Formula	Case	Theory	Remark	Result
amorphous Zr0.9P0.1O2.05/silicon gate stack	-	r2SCAN meta-GGA	a learned potential made the glass; this method failed its lab check	insulator density 4.773 g cm⁻³; electronic dielectric constant of the gate insulator 4.103
amorphous GexZr1−xO2 (x = 0.7)/1L-WS2 gate stack	-	r2SCAN meta-GGA	a learned potential made the glass; this method failed its lab check	insulator density 3.943 g cm⁻³; electronic dielectric constant of the gate insulator 2.972
BiGaO3/CaTiO3 on SrTiO3(001)	-	a dielectric-dependent hybrid+SOC	-	barrier height for holes going from the first layer to the second layer 0.910 eV; calculated band gap of the first layer 3.188 eV; calculated band gap of the second layer 3.834 eV
interfacial Y_Ni in NiSi(001)/Si(001)	sheet concentration of 1.12×10¹⁴ atoms/cm²	r2SCAN meta-GGA	another sort of site lies lower; an idealized interface; this method failed its lab check	n-type SBH 0.43 eV; p-type SBH 0.35 eV
Si3Ge(210) [diamond structure (310)] with a KSmS2(10-14) overlayer	-	r2SCAN+rVV10 with HSE06 band edges	4f levels left out	barrier height for holes going from the film to the substrate -1.58 eV; barrier height for electrons going from the substrate to the film 0.68 eV
1L-zirconium nitride chloride/1L-molybdenum diselenide	-	r2SCAN+rVV10 with HSE06 band edges	this method failed a lab check: barrier for holes	barrier height for holes going from the bottom layer to the top layer 1.789 eV
TaIr on top of cadmium selenide (10-10)	-	r2SCAN meta-GGA	-	interface energy E_int 1.01 J/m²
strontium orthotitanate (001) on a tungsten diselenide (0001) substrate	-	r2SCAN+rVV10	-	work of separation W_sep 0.42 J/m²; shortest nearest-neighbour distance across the interface 3.29 angstrom; interface dipole (ID) -0.46 eV
palladium deposited on amorphous alumina	-	r2SCAN with HSE06 band edges	a learned potential made the glass; doubtful	p-SBH 3.336 eV
PtTa deposited on amorphous zirconia	-	r2SCAN with HSE06 band edges	a learned potential made the glass; doubtful	p-SBH 3.743 eV
gallium(010)/titanium dioxide (101) (rutile structure) interface	-	r2SCAN+rVV10	-	equilibrium interface separation deq 1.69 angstrom
germanium(100) with a magnesium silicon arsenide (001) overlayer, coincidence cell 2	-	r2SCAN+rVV10	this method missed its lab check	barrier height for holes going from the film to the substrate -0.93 eV; barrier height for electrons going from the substrate to the film 0.14 eV